DFT results

nickel phosphorus triselenide (C2/m, monoclinic), absolute temperature 600 K | r2SCAN+rVV10 | v$_{median}$ of heat carriers along the axis of largest κ 2.3 km/s | median phonon lifetime (heat-carrying modes, κ$_{max}$ direction) 10 ps
NaScS$_2$ (R$\bar{3}$m, rhombohedral), absolute temperature 300 K | DFT-r2SCAN | v$_{median}$ of heat carriers along the axis of largest κ 2.2 km/s | median phonon lifetime (heat-carrying modes, κ$_{max}$ direction) 4.3 ps
3R-molybdenum(IV) telluride (R3m, rhombohedral), absolute temperature 600 K | r2SCAN+rVV10 | v$_{median}$ of heat carriers along the axis of largest κ 2.0 km/s | median phonon lifetime (heat-carrying modes, κ$_{max}$ direction) 17 ps
Sn$_3$GeS$_4$ (Pm, monoclinic), absolute temperature 300 K | r2SCAN+rVV10 | v$_{median}$ of heat carriers along the axis of largest κ 1.4 km/s | median phonon lifetime (heat-carrying modes, κ$_{max}$ direction) 7.5 ps